Computed values

PET-MAD-S 1.6 (machine-learned potential) gives S2SeSr4Te in Pmmm (in the unit cell of Ba4SeS2Te) (remark: without LO-TO splitting) a highest phonon wavenumber at q = 0 (without LO–TO splitting) of 191 cm^-1. PBEsol gives GeMoO2 in C2/m (-2% biaxial strain parallel to (010)) a cell volume per atom of 11.4 Å3/atom.